| Crystal | Case | Method | Remark | Result |
|---|---|---|---|---|
| the reaction N2H4* → NH2NH* + H* on Rh(111) precovered with 1.3 (Cp) per nm² | 1.57 nm² cell | r²SCAN+rVV10//rev-vdW-DF2 | the same calculation in rev-vdW-DF2 missed its lab check on clean surfaces' barriers; any barrier to entering the layer is left out; the slab's lower magnetic state isn't used | energy of the activated complex relative to the reactant in the gas phase -0.71 eV |
| aqueous [Cr(NH2OH)(OH)(H2O)4]²⁺ | octahedral, quartet, ligand bound by 1 O on N, protonated at amine N; ligand, in any protonation state: hydroxylamine | B3LYP-D4/C-PCM with 12 explicit outer waters | - | mean bond length from Cr to the ligand's O on N 1.975 Å; average Cr–O(hydroxide) bond length 1.929 angstrom; average Cr–OH₂ bond length 2.027 angstrom; total number of HBs donated to the outer solvating waters 9; number of hydrogen bonds accepted from outer-sphere water molecules 3 |
| cubic SrTiO3 (Pm-3m) with Mo on 6.25% of the Ti sites (1.0×10²¹ cm⁻³) | periodic array of neutral dopants, at the undoped r2SCAN lattice, site symmetry m-3m | r2SCAN | not checked against measurements; another form is close in energy, and other methods may prefer it | ⟨dNN⟩ around Mo 1.966 angstrom; displacement of the Mo atom from its ideal lattice site 0.00 angstrom; net magnetisation per impurity atom 2 μ_B; average first-nearest-neighbor (1NN) distance at the host site prior to substitution 1.953 angstrom; average linear lattice strain if the cell were allowed to relax 0.132 %; dopant-induced linear strain normalized to dopant density 1.26 Å³ |
| adsorbed SiClF3 on Co/Si-terminated CoSi2(110) | - | detailed balance with unit sticking on r²SCAN+rVV10//rev-vdW-DF2 | the same calculation in rev-vdW-DF2 missed its lab check on binding energies | log10 k_des (s⁻¹) at 200 °C 12.2; log10 k_des (s⁻¹) at 300 °C 12.7; log10 k_des (s⁻¹) at 400 °C 13.0 |
| a (100) superlattice of anatase TiO2 and ZrO2 | 2 and 2 cation planes in turn, stress-free, space group Pc, the ideal anatase cell's axes | LDA | the same calculation in PBEsol on the r2SCAN+rVV10 structure missed its lab check; its symmetry isn't settled | high-frequency dielectric constant along a 5.64; high-frequency relative permittivity ε∞ in the b direction 5.46; cc component of the high-frequency dielectric tensor ε∞ 5.21 |
| the aqueous conversion of [Zr(C7H4O3)(H2O)6]²⁺ (square antiprismatic, singlet, ligand bound by 1 carboxyl O and 1 phenolic O) to [Zr(C7H5O3)(OH)(H2O)5]²⁺ (dodecahedral, singlet, ligand bound by 2 carboxyl O, protonated at phenolic O) | balanced by liquid water; ligand, in any protonation state: salicylate | PBE0-D3(BJ)/SMD//B3LYP-D4 with no outer waters | not checked against measurements | standard Gibbs energy change at 25 °C 7.0 kJ mol⁻¹ |
| reaction Mo(CH2CHCH2)Cp(CO)2* + H* → Mo(CH2CHCH2)(CO)2* + CpH* on Mo(111) | - | harmonic transition-state theory on optB88-vdW//rev-vdW-DF2 | the same calculation in rev-vdW-DF2 missed its lab check on barriers; the path may rise further; the barrier may be far too high, as the path may not begin at the reactant's lowest pose; only an estimate, as no saddle converged | log10(kf/s⁻¹) at 200 °C, per site at unit coverages -4.7; log10(kf/s⁻¹) at 300 °C, per site at unit coverages -1.6; log10(kf/s⁻¹) at 400 °C, per site at unit coverages 0.6; log10 kb (s⁻¹ per site, unit coverages) at 300 °C -3.7 |
| an extra Co atom in amorphous Na2Si2O5 | charge 0, mean over cells' lowest sites | r2SCAN | this method missed its lab check; a learned potential made the glass | nearest-neighbor distance of Co 1.83 angstrom |